[r²SCAN+rVV10] C7H3Cl2NO4 (P-1, triclinic): principal EFG component Vzz at the N site = -2.05 ×10²¹ V/m², EFG asymmetry parameter η at the N site = 0.17, abs(CQ) for N = 1.01 MHz, highest zero-field quadrupole resonance frequency of the N nuclei = 0.801 MHz
[r2SCAN meta-GGA] TiTe (P-6m2, hexagonal): principal EFG component Vzz at the Ti site = 0.32 ×10²¹ V/m², EFG asymmetry parameter η at the Ti site = 0.00, abs(CQ) for Ti = 1.88 MHz, highest zero-field quadrupole resonance frequency of the Ti nuclei = 0.404 MHz, principal EFG component Vzz at the Te site = 0.97 ×10²¹ V/m², EFG asymmetry parameter η at the Te site = 0.00
[r²SCAN+rVV10] C6H13Cl2NO2PtS (P-1): principal EFG component Vzz at the N site = 8.63 ×10²¹ V/m², EFG asymmetry parameter η at the N site = 0.49, abs(CQ) for N = 4.27 MHz, highest zero-field quadrupole resonance frequency of the N nuclei = 3.73 MHz, principal EFG component Vzz at the S site = -8.72 ×10²¹ V/m², EFG asymmetry parameter η at the S site = 0.70
[r2SCAN meta-GGA] MgCuIn2 (Cmcm): principal EFG component Vzz at the Mg site = -1.19 ×10²¹ V/m², EFG asymmetry parameter η at the Mg site = 0.94, abs(CQ) for Mg = 5.75 MHz, highest zero-field quadrupole resonance frequency of the Mg nuclei = 1.54 MHz, principal EFG component Vzz at the Cu site = -0.49 ×10²¹ V/m², EFG asymmetry parameter η at the Cu site = 0.74
[r²SCAN+U] Fe2ZnBa2F14 (Pc, monoclinic): principal EFG component Vzz at the Zn site = 1.76 ×10²¹ V/m², EFG asymmetry parameter η at the Zn site = 0.96, abs(CQ) for Zn = 5.20 MHz, highest zero-field quadrupole resonance frequency of the Zn nuclei = 1.38 MHz
[r²SCAN+rVV10] Zn2SrSb2 (Pnma, orthorhombic): principal EFG component Vzz at the Sr site = 1.96 ×10²¹ V/m², EFG asymmetry parameter η at the Sr site = 0.76, abs(CQ) for Sr = 14.5 MHz, highest zero-field quadrupole resonance frequency of the Sr nuclei = 2.30 MHz
[r2SCAN meta-GGA] PdHf6Sb2 (P-62m, hexagonal): principal EFG component Vzz at the Pd site = 13.6 ×10²¹ V/m², EFG asymmetry parameter η at the Pd site = 0.00, abs(CQ) for Pd = 217 MHz, highest zero-field quadrupole resonance frequency of the Pd nuclei = 65.0 MHz, principal EFG component Vzz at the Sb site = -0.73 ×10²¹ V/m², EFG asymmetry parameter η at the Sb site = 0.00
[r2SCAN meta-GGA] Ga2Zn6Y (P4/mmm, tetragonal): principal EFG component Vzz at the Y site = 4.21 ×10²¹ V/m², EFG asymmetry parameter η at the Y site = 0.00, principal EFG component Vzz at the Ga site = 2.92 ×10²¹ V/m², EFG asymmetry parameter η at the Ga site = 0.00, abs(CQ) for Ga = 12.1 MHz, highest zero-field quadrupole resonance frequency of the Ga nuclei = 6.03 MHz